First-principles data

amorphous Ga-Zn oxide (Ga:Zn = 2:1), O atom (bonded to 3 Ga; 3.63 Å from the defect) at an O vacancy (charge +2; the missing O was bonded to 2 Ga and 1 Zn; nearest metals Zn at 2.2 Å, Ga at 2.9 Å, Ga at 3.4 Å, Ga at 3.4 Å and Zn at 3.4 Å) by HSE06 on r2SCAN geometries (remark: such values missed their lab check; a learned potential made the glass; includes a lasting rearrangement of the glass) → electric quadrupole coupling constant C_Q of the O-17 nucleus 6.15 MHz
amorphous ternary oxide containing gallium and zinc in a mole ratio of 1 to 1, O atom (bonded to 2 Ga and 1 Zn at 1.83 to 1.90 Å), defect-free, quenched sample 4 by HSE06 on r2SCAN geometries (remark: such values missed their lab check; a learned potential made the glass) → electric quadrupole coupling constant C_Q of the O-17 nucleus 5.23 MHz
the reaction SiH2SiH2* → 2 SiH2* on Si-terminated ZrSi2(021) (axes c < a < b) by rev-vdW-DF2 (remark: a much lower path may exist) → r‡(Si–Si), breaking bond 2.44 Å, ν‡ (magnitude of the imaginary frequency, fixed slab) 91 cm⁻¹, net Bader charge of the adsorbate at the transition state -0.27 e, ZPE difference between transition state and initial state -0.04 eV
reaction MoO(OH)Br2* + H* → MoOBr2* + H2O* on Si-terminated Mo5Si3(110) by harmonic transition-state theory on r2SCAN+rVV10//rev-vdW-DF2 (remark: the same calculation in rev-vdW-DF2 missed its lab check on barriers; only an estimate, as no saddle converged) → log10 of the site-normalized forward rate constant in s⁻¹ at unit coverages, 200 °C -6.0, log10 of the site-normalized forward rate constant in s⁻¹ at unit coverages, 300 °C -2.5, log10 of the site-normalized forward rate constant in s⁻¹ at unit coverages, 400 °C 0.0, common logarithm of the rate constant of the back reaction in s⁻¹ per site, at 300 °C and unit coverages 5.5
amorphous ZnSnO3, reaction Zn-O + HCl → Zn-Cl + H-O of one molecule with one Zn-O bond, at one 2 Å bond picked for a low transition state and for a low product, with the attacked Zn bonded to 4 O, and the leaving O to 1 Zn and 2 Sn at angles of 102° and 117° to the bond by PBE0-D3(BJ) on r2SCAN+rVV10 geometries (remark: the same calculation in r2SCAN+rVV10 missed its lab check on reaction energies; a learned potential made the glass; other bonds change too; the search is unsure in glasses with a metal; the molecule falls apart with no barrier; includes a lasting rearrangement of the glass) → energy of the product minus that of the free molecule plus the empty glass -0.80 eV
H_O in a-InGaSnZnO (In:Ga:Sn:Zn = 2:1:1:2), mean over sites by r²SCAN (remark: a learned potential made the glass; not checked against measurements; the RPA puts such levels lower in energy; some of its traps are shallow in r2SCAN, and may ionise in a larger cell; at some sites another trap is over 1 eV lower) → (1+/1-) CTL below the CBM -0.98 eV, trap depth below EC of the (+1/-1) level, after any downhill migration hop in each charge state -1.03 eV
zinc-blende SiGe in F-43m, Nb on Si's site, an ordered alloy, charge -1, spin 1, about Td symmetry, nucleus: Si with 4 Ge at 2.39 to 2.40 Å, 7.87 Å from the atom with the most spin, mean of 12 alike by HSE (remark: the isotropic part lacks core polarization) → A_iso(²⁹Si) -0.59 MHz, anisotropic ²⁹Si hyperfine constant b (A∥ = a + 2b) 0.06 MHz
3C-SiC, Ag-for-Si substitution (Ag_{Si}), in its lowest form at each charge by r²SCAN (remark: the spin is unsure; not checked against measurements) → defect relaxation volume in charge state -1 at EF = E_VBM 9.1 Å3, relaxation volume in charge state -1 with the Fermi level at the conduction band minimum 9.6 Å3, linear strain dependence of the formation energy under in-plane biaxial tension on (001), defect charge -1, Fermi level pinned at the valence band edge -175 meV/%, strain sensitivity of the defect formation energy under [110] uniaxial tensile stress, signed minimum over orientations (q = -1, Fermi level at VBM) -105 meV/%, max ∂E_form/∂ε for [110] uniaxial stress, tension positive, maximum taken over orientations, charge state q = -1, εF = VBM -81 meV/%